First-principles data

With MACE-MPA-0 (machine-learned potential), we obtain for BaCa2SrTaNbO9 in P3m1 (remark: doubtful: the cell and its end members may not have kept one structure) an alloy formation enthalpy from the P3m1 parent compounds Ba3SrTaNbO9 and Ca3SrTaNbO9 of -0.569 meV atom⁻¹.